Formula & Space group & Functional & Result \\
\hline
YZr$_4$N$_6$ & Cmcm, orthorhombic & r2SCAN & modulus of rigidity 128 GPa; Young's modulus of elasticity 320 GPa; Poisson's coefficient ν 0.25; theoretical density 6.36 g/cm^3; hydrostatic bulk modulus 214 GPa; universal anisotropic index 0.25 \\
weberite-type Nd$_3$NbO$_7$ & Pnma, orthorhombic & r2SCAN & m$_e$* 2.70 m_e \\
La$_2$MgCoZn & P4/mmm, tetragonal & r2SCAN & R(450 nm) 50 %; R(550 nm) 53 %; R(633 nm) 58 %; R(650 nm) 60 % \\
CoInGaO$_4$ & Imma, orthorhombic & r²SCAN+U & Curie-Weiss temperature θ$_{CW}$ -20 K \\
CaCuScS$_3$ & Cmcm, orthorhombic & r2SCAN & E$_f$ -1.81 eV per atom \\
SrCaLa$_2$Ir & P4/mmm, tetragonal & r2SCAN & modulus of rigidity 20.2 GPa; Young's modulus of elasticity 51.8 GPa; Poisson's coefficient ν 0.28; theoretical density 5.22 g/cm^3; hydrostatic bulk modulus 38.0 GPa; universal anisotropic index 0.43 \\
pre-perovskite PbTiO$_3$ & - & r2SCAN & 6s orbital population per Pb atom (occupied states) 1.8; Pb 6s-band center vs. VBM (occupied states) -5.36 eV; 6p orbital population per Pb atom (occupied states) 1.0; Pb 6p-band center vs. VBM (occupied states) -2.70 eV; 3d orbital population per Ti atom (occupied states) 2.0; Ti 3d-band center vs. VBM (occupied states) -3.19 eV \\
Nb$_2$BP & P6$_3$/mmc, hexagonal & r2SCAN & EFG V$_{zz}$ (Nb) -2.35 ×10²¹ V/m²; Nb-site field-gradient asymmetry parameter 0.00; magnitude of the Nb quadrupole coupling constant 18.2 MHz; highest-frequency Nb NQR line 3.04 MHz; EFG V$_{zz}$ (B) 0.12 ×10²¹ V/m²; B-site field-gradient asymmetry parameter 0.00 \\